DFT results

crystal; symmetry; system; functional; remark; result
ZrTi3O8; Immm, no. 71; +2% biaxial strain in the (001) plane; rigid-ion Morse (force field); -; "energy difference ΔE with respect to the unstrained lattice 14.85 meV atom⁻¹; mean in-plane stress σ_∥ (positive = tensile) 10.30 GPa"
Cd2ZnSTe2; Imm2, no. 44; +2% biaxial strain in the (001) plane; Stillinger-Weber (force field); -; "energy difference ΔE with respect to the unstrained lattice 4.750 meV atom⁻¹; mean in-plane stress σ_∥ (positive = tensile) 1.338 GPa"
CsCl-type MgPd; Pm-3m; +2% uniaxial strain along [001]; r2SCAN; doubtful; energy difference ΔE with respect to the unstrained lattice -1.777 meV atom⁻¹
ScCu4In3O8; C2/m, no. 12; +1.6% biaxial strain in the (001) plane; MACE-MPA-0 (machine-learned potential); -; "energy difference ΔE with respect to the unstrained lattice 4.435 meV atom⁻¹; mean in-plane stress σ_∥ (positive = tensile) 3.155 GPa"